First-principles data

Within r²SCAN, AtBiMgO6 (P312) is found to have an electron occupation of the 6s subshell per bismuth atom of 1.8, an occupied Bi 6s band centre relative to the VBM of -8.27 eV, an electron occupation of the 6p subshell per bismuth atom of 1.1, an occupied Bi 6p band centre relative to the VBM of -4.19 eV, an electron occupation of the 6p subshell per astatine atom of 1.5 and an occupied At 6p band centre relative to the VBM of -6.09 eV.
CoGaLiTa (F-43m) was studied in r²SCAN, where its DOS effective mass md* of the conduction band equals 7.0 m₀, its conduction band effective density of states Nc at 300 K equals 4.7e+20 per cm³, its splitting between the lowest and second-lowest conduction bands equals 0.34 eV, its hole effective mass mh* equals 0.54 m₀, its DOS effective mass m*_DOS (holes) equals 1.8 m₀ and its effective DOS Nv (T = 300 K) equals 5.9e+19 per cm³.